Computed values

At the DD-PBE0 on HSE06 geometries level, a complex of substitutional F on the O site and substitutional N on the O site (F_O–N_O) in sapphire (Al2O3) (charge -1, spin 1/2, about C1 symmetry) (remark: this charge is never the stable one) shows a total spin population on the Al atoms of 0.51 electrons, a total spin population on the F atoms of 0.15 electrons, a total spin population on the N atoms of 0.02 electrons and a total spin population on the O atoms of 0.32 electrons.

According to r²SCAN on HSE06 geometries, Y on Al's site in wurtzite AlN (space group P63mc) (charge +1, spin 1/2, about Cs symmetry) has a total spin population on the Al atoms of 0.00 electrons, a total spin population on the N atoms of 0.95 electrons and a total spin population on the Y atoms of 0.05 electrons.